{"formula": "PtNi3Si4", "sg": "R3, rhombohedral", "case": "uniaxial strain ε = +0.8% along [0001]", "xc": "DFT (LDA)", "density of states within about 0.2 eV of the Fermi level [states/eV per atom]": 0.376}
{"formula": "FeMnPdNi", "sg": "Pmmm, orthorhombic", "case": "uniaxial strain ε = -1% along [010]", "xc": "PET-OMat-S (machine-learned potential)", "volume [Å³/atom]": 12.9}
{"formula": "SiGe2N4", "sg": "P21/m, monoclinic", "case": "at a pressure of 4 GPa", "xc": "PET-OMat-S (machine-learned potential)", "volume [Å³/atom]": 11.7}
{"formula": "GaAlB2N4", "sg": "P3m1, trigonal", "case": "at a pressure of 4 GPa", "xc": "r2SCAN+rVV10", "density of states within about 0.2 eV of the Fermi level [states/eV per atom]": 0.336}